Simulation summary

Task: estimate the GGA-PBEsol result for KNaCd2BiSb (space group Cm, No. 8).
Answer: V/N 29.8 Å3/atom

Q: What does Tersoff (force field) give for Si$_4$C (space group No. 141) (remark: doubtful: it relaxed to a cell whose proportions differ from the given one's by over 8%)?
A: The V/N is 15.3 Å3/atom.

Task: estimate the SG4 result for RbMg$_2$Hg$_2$As$_3$ (space group No. 47).
Answer: V/N 25.6 Å3/atom

Q: What does r²SCAN give for LuAlLa$_6$O$_2$ (space group No. 51)?
A: The V/N is 26.6 Å3/atom.

Task: estimate the r2SCAN+rVV10 result for NiCuZnAl (space group No. 99).
Answer: V/N 12.0 Å3/atom

Q: What does GGA-PBEsol give for Cs$_2$CaCd$_2$S$_4$ (space group No. 12)?
A: The V/N is 28.0 Å3/atom.

Task: estimate the HSE06 result for BeZn$_2$TeSe$_2$ (space group No. 8).
Answer: V/N 22.9 Å3/atom

Q: What does GGA-PBEsol give for GaGe$_3$C$_3$N (space group No. 6)?
A: The V/N is 11.8 Å3/atom.

Task: estimate the GGA-PBEsol result for perovskite cadmium metastannate.
Answer: V/N 12.1 Å3/atom

Q: What does HSE06 give for ordered GeS$_{0.2}$Se$_{0.6}$Te$_{0.2}$ (space group No. 160)?
A: The V/N is 23.6 Å3/atom.

Q: What does rVV10 give for digallium pentatelluride (space group No. 36)?
A: The V/N is 33.3 Å3/atom.

Task: estimate the r²SCAN result for TaPt$_4$ (space group No. 87).
Answer: V/N 15.6 Å3/atom

Q: What does r²SCAN give for Sc$_6$Se$_5$ (space group No. 12)?
A: The V/N is 21.3 Å3/atom.

Q: What does LDA give for AuCu$_4$Ag$_2$In$_2$ (space group No. 12)?
A: The V/N is 14.9 Å3/atom.

Task: estimate the r2SCAN+D3(BJ)-ATM result for Cd2Hg3S3Se2 (space group Imm2).
Answer: V/N 26.8 Å3/atom

Q: What does PET-MAD-S 1.6 (machine-learned potential) give for tetrapalladium sulfide (space group No. 114)?
A: The V/N is 15.0 Å3/atom.